Task: estimate the LAK on r2SCAN geometries result for a Ga atom (neighbours O at 1.79, 1.85, 1.87 and 2.00 Å; nearest metal Ga at 2.91 Å; 3.93 Å from the defect) at an O vacancy (charge +1; the missing O was bonded to 3 Ga; nearest metals Ga at 1.7 Å, Ga at 1.9 Å, Ga at 2.6 Å, Zn at 3.4 Å and Ga at 3.4 Å) in amorphous oxide with a metal composition of In:Ga:Zn = 1:4:1 (remark: a learned potential made the glass; this form is never the stable one in HSE06).
Answer: net s spin on the atom (in its PAW sphere) -0.002 electrons, net p spin on the atom (in its PAW sphere) -0.003 electrons and net d spin on the atom (in its PAW sphere) 0.002 electrons

Q: What does HSE06 on r2SCAN geometries give for a Zn atom (neighbours O at 1.90, 1.93 and 2.00 Å; nearest metal Zn at 2.94 Å; 2.0 Å from the defect) at an O vacancy (charge +1; the missing O was bonded to 1 Ga and 2 Zn; nearest metals Ga at 1.8 Å, Zn at 2.0 Å, Zn at 2.2 Å, In at 2.9 Å and Ga at 3.4 Å) in amorphous oxide with a metal composition of In:Ga:Zn = 5:1:3 (remark: a learned potential made the glass; this form is never the stable one in HSE06)?
A: The net s spin on the atom (in its PAW sphere) is 0.025 electrons, the net p spin on the atom (in its PAW sphere) is 0.033 electrons and the net d spin on the atom (in its PAW sphere) is 0.006 electrons.

Q: What does r²SCAN give for a Zn atom (neighbours O at 1.89, 1.92 and 1.95 Å; nearest metal Zn at 2.77 Å; 1.81 Å from the defect) at an O vacancy (charge +1; the missing O was bonded to 1 In, 1 Ga and 2 Zn; nearest metals Zn at 1.8 Å, Zn at 1.8 Å, In at 2.6 Å, Ga at 2.9 Å and Zn at 3.5 Å) in amorphous oxide with a metal composition of In:Ga:Zn = 5:1:6 (remark: a learned potential made the glass; it may ionize in a larger cell; this form is never the stable one in HSE06)?
A: The net s spin on the atom (in its PAW sphere) is 0.038 electrons, the net p spin on the atom (in its PAW sphere) is 0.046 electrons and the net d spin on the atom (in its PAW sphere) is 0.008 electrons.

Task: estimate the r²SCAN result for an O atom (neighbours Ga at 2.03 Å (which has 4 O), In at 2.15 Å (6 O), In at 2.29 Å (5 O), In at 2.37 Å (6 O); 2.38 Å from the defect) at an O vacancy (charge +1; the missing O was bonded to 1 In, 1 Ga and 1 Zn; nearest metals Ga at 1.6 Å, Zn at 1.8 Å, In at 2.0 Å, Zn at 3.4 Å and In at 3.4 Å) in amorphous InGaZnO4 cooled from the melt at 3 K/ps (remark: a learned potential made the glass; this form is never the stable one in HSE06).
Answer: net s spin on the atom (in its PAW sphere) 0.014 electrons and net p spin on the atom (in its PAW sphere) 0.098 electrons

Task: estimate the LAK on r2SCAN geometries result for an In atom (neighbours O at 2.13, 2.13, 2.14 and 2.24 Å; nearest metal Zn at 2.81 Å; 2.28 Å from the defect) with the most spin in its sphere at an O vacancy holding one H (charge 0; as H on metal; the missing O was bonded to 2 In and 1 Zn; nearest metals In at 2.3 Å, Zn at 2.5 Å, Zn at 2.6 Å, In at 2.7 Å and In at 2.8 Å) in In-Zn-O in the amorphous phase (In:Zn at. ratio 1:5) (remark: a learned potential made the glass; the structure isn't a minimum in HSE06; this form is never the stable one in HSE06).
Answer: net s spin on the atom (in its PAW sphere) 0.085 electrons, net p spin on the atom (in its PAW sphere) 0.100 electrons and net d spin on the atom (in its PAW sphere) 0.006 electrons

Q: What does LAK on r2SCAN geometries give for an O atom (neighbours Ga at 1.85 Å (which has 4 O), Ga at 1.88 Å (5 O), In at 2.18 Å (5 O); 2.32 Å from the defect) at interstitial H (charge 0; as H on metal; nearest metals In at 2.2 Å, Ga at 2.7 Å, Ga at 2.9 Å, Zn at 3.0 Å and Zn at 3.0 Å) in amorphous oxide with a metal composition of In:Ga:Zn = 1:3:2 (remark: a learned potential made the glass; this form is never the stable one in HSE06)?
A: The net s spin on the atom (in its PAW sphere) is 0.004 electrons and the net p spin on the atom (in its PAW sphere) is 0.078 electrons.

Task: estimate the HSE06 on r2SCAN geometries result for an O atom (neighbours Zn at 1.97 Å (which has 3 O), Zn at 1.99 Å (4 O), In at 2.18 Å (6 O), In at 2.26 Å (6 O); 3.05 Å from the defect) at an O vacancy (charge +1; the missing O was bonded to 3 In and 1 Zn; nearest metals Zn at 1.7 Å, In at 2.1 Å, In at 2.4 Å, In at 2.7 Å and In at 3.4 Å) in amorphous In-Ga-Zn oxide (In:Ga:Zn = 3:1:2) (remark: a learned potential made the glass; it may ionize in a larger cell; this form is never the stable one in HSE06).
Answer: net s spin on the atom (in its PAW sphere) 0.007 electrons and net p spin on the atom (in its PAW sphere) 0.045 electrons

Q: What does LAK on r2SCAN geometries give for an O atom (neighbours Ga at 2.04 Å (which has 5 O), In at 2.16 Å (4 O), In at 2.17 Å (7 O), In at 2.32 Å (6 O); 2.62 Å from the defect) at an O vacancy (charge +1; the missing O was bonded to 3 In and 1 Zn; nearest metals In at 1.9 Å, Zn at 2.2 Å, In at 2.3 Å, In at 2.4 Å and Ga at 3.3 Å) in amorphous oxide with a metal composition of In:Ga:Zn = 2:1:1 (remark: a learned potential made the glass; this form is never the stable one in HSE06)?
A: The net s spin on the atom (in its PAW sphere) is 0.009 electrons and the net p spin on the atom (in its PAW sphere) is 0.094 electrons.

Task: estimate the HSE06 on r2SCAN geometries result for an In atom (neighbours O at 2.07, 2.10, 2.11 and 2.33 Å; nearest metal In at 3.09 Å; 2.16 Å from the defect) at an O vacancy holding one H (charge 0; as H on metal; the missing O was bonded to 4 In; nearest metals In at 2.0 Å, In at 2.2 Å, In at 2.2 Å, In at 2.7 Å and Zn at 3.6 Å) in In-Zn-O in the amorphous phase (In:Zn at. ratio 2:1) (remark: a learned potential made the glass; it may ionize in a larger cell; this form is never the stable one in HSE06).
Answer: net s spin on the atom (in its PAW sphere) 0.046 electrons, net p spin on the atom (in its PAW sphere) 0.036 electrons and net d spin on the atom (in its PAW sphere) 0.008 electrons

Q: What does LAK on r2SCAN geometries give for a Ga atom (neighbours O at 1.82, 1.84, 1.85 and 1.88 Å; nearest metal Zn at 2.91 Å; 4.97 Å from the defect) at an O vacancy holding two H (charge +1; as one H on metal and a hydroxyl; the missing O was bonded to 3 Ga; nearest metals Ga at 1.8 Å, Ga at 1.9 Å, Ga at 2.3 Å, Zn at 2.8 Å and Ga at 3.0 Å) in Ga-Zn-O in the amorphous phase (Ga:Zn at. ratio 5:1) (remark: a learned potential made the glass; this form is never the stable one in HSE06)?
A: The net s spin on the atom (in its PAW sphere) is 0.005 electrons, the net p spin on the atom (in its PAW sphere) is 0.003 electrons and the net d spin on the atom (in its PAW sphere) is 0.001 electrons.

Q: What does HSE06 on r2SCAN geometries give for an O atom (neighbours Zn at 1.91 Å (which has 4 O), Zn at 2.06 Å (4 O), In at 2.10 Å (5 O), In at 2.27 Å (6 O); H at 2.20 Å; 2.2 Å from the defect) at interstitial H (charge 0; as H on metal; nearest metals Zn at 1.6 Å, Zn at 1.9 Å, In at 2.4 Å, Zn at 3.1 Å and Zn at 3.2 Å) in In-Zn-O in the amorphous phase (In:Zn at. ratio 1:1) (remark: a learned potential made the glass; the structure isn't a minimum in HSE06; this form is never the stable one in HSE06)?
A: The net s spin on the atom (in its PAW sphere) is 0.004 electrons and the net p spin on the atom (in its PAW sphere) is 0.138 electrons.

Task: estimate the LAK on r2SCAN geometries result for a Ga atom (neighbours O at 1.82, 1.87 and 1.94 Å; nearest metal Zn at 2.88 Å; 1.89 Å from the defect) with the most spin in its sphere at an O vacancy (charge +1; the missing O was bonded to 1 In, 1 Ga and 1 Zn; nearest metals Ga at 1.9 Å, Zn at 2.3 Å, In at 2.6 Å, Zn at 3.0 Å and In at 3.5 Å) in amorphous In-Ga-Zn oxide (In:Ga:Zn = 4:2:3) (remark: a learned potential made the glass; it may ionize in a larger cell; this form is never the stable one in HSE06).
Answer: net s spin on the atom (in its PAW sphere) 0.149 electrons, net p spin on the atom (in its PAW sphere) 0.125 electrons and net d spin on the atom (in its PAW sphere) -0.002 electrons